First-principles data

We ran r2SCAN on RbLiF2 (C2/c) and found that its ρ is 3.48 g/cc, its signed distance to the hull of all other phases (positive above) is 4 meV/atom and its atomisation energy per atom is 4.04 eV/atom.

We ran r2SCAN on HgCd2I6 (mercury cadmium iodide) (No. 121) and found that its ρ is 3.86 g/cc, its signed distance to the hull of all other phases (positive above) is 21 meV/atom and its atomisation energy per atom is 1.71 eV/atom.

When mercury(II) fluoride (No. 140) is calculated with PBE, the ρ is 8.86 g/cc, the signed distance to the hull of all other phases (positive above) is 177 meV/atom and the atomisation energy per atom is 2.06 eV/atom. In experiments on HgF2 (Fm-3m), the cohesive energy is 2.25 eV per atom (heats of formation).

When BaBeAsH (No. 129) (NM calculation) is calculated with PBE, the ρ is 4.76 g/cc and the atomisation energy per atom is 3.30 eV/atom.

We ran r2SCAN on MnCrSe2 (manganese chromium selenide) (No. 58) and found that its ρ is 5.66 g/cc, its signed distance to the hull of all other phases (positive above) is 51 meV/atom, its atomisation energy per atom is 3.73 eV/atom and its total DOS at the Fermi energy is 0.24 per eV per atom.

We ran PBE on strontium selenite (No. 62) and found that its ρ is 4.43 g/cc, its signed distance to the hull of all other phases (positive above) is -100 meV/atom and its atomisation energy per atom is 4.61 eV/atom.

We ran r2SCAN+rVV10 on PuO2(OH)2·H2O (P1) and found that its ρ is 4.71 g/cc, its signed distance to the hull of all other phases (positive above) is 60 meV/atom and its atomisation energy per atom is 4.40 eV/atom.

We ran vdW-DF-cx on Tl2PbSb2O5 (No. 8) (NM calculation) and found that its ρ is 7.33 g/cc.

We ran HSE06 on KTaSe3 (potassium tantalum selenide) (No. 20) and found that its ρ is 5.28 g/cc.

We ran r2SCAN on BaV3S6 (barium vanadium sulfide) (No. 162) and found that its ρ is 3.44 g/cc, its signed distance to the hull of all other phases (positive above) is 43 meV/atom, its atomisation energy per atom is 4.79 eV/atom and its total DOS at the Fermi energy is 0.42 per eV per atom.

When Sr4SnI4 (strontium tin iodide) (No. 12) is calculated with r2SCAN, the ρ is 4.11 g/cc, the signed distance to the hull of all other phases (positive above) is -13 meV/atom and the atomisation energy per atom is 3.29 eV/atom.

We ran r2SCAN on SrCaMnSb2 (strontium calcium manganese antimonide) (No. 33) and found that its ρ is 4.63 g/cc and its atomisation energy per atom is 3.41 eV/atom.

We ran r2SCAN on TlTeF5 (No. 1) and found that its ρ is 5.43 g/cc, its signed distance to the hull of all other phases (positive above) is 12 meV/atom and its atomisation energy per atom is 3.46 eV/atom.

We ran r2SCAN+U on AgFePdF6 (silver iron palladium fluoride) (No. 146) and found that its ρ is 5.00 g/cc and its signed distance to the hull of all other phases (positive above) is 19 meV/atom.

When ScIr3H (scandium iridium hydride) (No. 221) is calculated with r2SCAN, the ρ is 16.52 g/cc, the atomisation energy per atom is 6.04 eV/atom and the total DOS at the Fermi energy is 0.60 per eV per atom.

We ran PBE on CeBC3 (Amm2) and found that its ρ is 5.82 g/cc, its signed distance to the hull of all other phases (positive above) is 71 meV/atom, its atomisation energy per atom is 7.05 eV/atom and its total DOS at the Fermi energy is 0.85 per eV per atom.

We ran r2SCAN+U on Sr4Mn3SnO12 (strontium manganese tin oxide) (No. 229) and found that its ρ is 5.91 g/cc and its signed distance to the hull of all other phases (positive above) is 56 meV/atom.

When potassium hydride (No. 225) is calculated with PBE, the ρ is 1.44 g/cc, the signed distance to the hull of all other phases (positive above) is -201 meV/atom and the atomisation energy per atom is 1.77 eV/atom. In experiments on it, the density is 1.43 g/cm³ (B1) and the cohesive energy is 1.89 eV per atom.

When ThGaSi (thorium gallium silicide) (No. 109) (NM calculation) is calculated with r2SCAN, the ρ is 8.53 g/cc, the atomisation energy per atom is 5.13 eV/atom and the total DOS at the Fermi energy is 0.67 per eV per atom.

When KC2N3 (P-6) (no spin) is calculated with r2SCAN, the ρ is 1.61 g/cc and the atomisation energy per atom is 5.32 eV/atom.

When Sr4SiI4 (No. 11) is calculated with r2SCAN+rVV10, the ρ is 3.38 g/cc, the signed distance to the hull of all other phases (positive above) is 62 meV/atom and the atomisation energy per atom is 3.50 eV/atom.

When intermetallic LiNiGa2 (No. 225) is calculated with PBE, the ρ is 6.56 g/cc, the signed distance to the hull of all other phases (positive above) is -8 meV/atom, the atomisation energy per atom is 3.28 eV/atom and the total DOS at the Fermi energy is 0.26 per eV per atom.

When ε-titanium monoxide is calculated with r2SCAN, the ρ is 5.17 g/cc, the signed distance to the hull of all other phases (positive above) is -70 meV/atom, the atomisation energy per atom is 6.57 eV/atom and the total DOS at the Fermi energy is 0.09 per eV per atom. In the lab, TiO (cubic, Fm-3m) shows a density of 4.93 g/cm³ and a cohesive energy of 6.42 eV per atom (atomization enthalpy at 298 K, thermochemical cycle).

When Fe2CrMoO6 (R3) is calculated with r2SCAN+U, the ρ is 5.61 g/cc.

When Rb3TaS4 (rubidium tantalum sulfide) (No. 217) is calculated with r2SCAN, the ρ is 3.57 g/cc, the signed distance to the hull of all other phases (positive above) is 53 meV/atom and the atomisation energy per atom is 4.21 eV/atom.

We ran r2SCAN+U on NaMo2O4 (sodium molybdenum oxide) (No. 10) and found that its ρ is 4.90 g/cc and its signed distance to the hull of all other phases (positive above) is 99 meV/atom.

We ran r2SCAN+rVV10 on Sr2ScO3F (P4/nmm) and found that its ρ is 4.58 g/cc, its signed distance to the hull of all other phases (positive above) is 23 meV/atom and its atomisation energy per atom is 6.13 eV/atom.

We ran r2SCAN+rVV10 on Ba6Pb2O (barium lead oxide) (No. 128) and found that its ρ is 5.95 g/cc, its atomisation energy per atom is 3.57 eV/atom and its total DOS at the Fermi energy is 0.364 per eV per atom.

When LiRuO3 (lithium ruthenium oxide) (No. 161) is calculated with r2SCAN, the ρ is 5.39 g/cc and the atomisation energy per atom is 4.75 eV/atom.

When SrLuAuTe3 (Cmcm) is calculated with r2SCAN+rVV10, the ρ is 7.92 g/cc, the signed distance to the hull of all other phases (positive above) is 33 meV/atom and the atomisation energy per atom is 4.29 eV/atom.

When Rb5FeO4 (rubidium iron oxide) (No. 31) is calculated with r2SCAN, the ρ is 4.09 g/cc and the atomisation energy per atom is 3.39 eV/atom.

When BaZnSbAs (No. 129) is calculated with r2SCAN, the ρ is 6.03 g/cc, the signed distance to the hull of all other phases (positive above) is 20 meV/atom, the atomisation energy per atom is 3.07 eV/atom and the total DOS at the Fermi energy is 0.09 per eV per atom.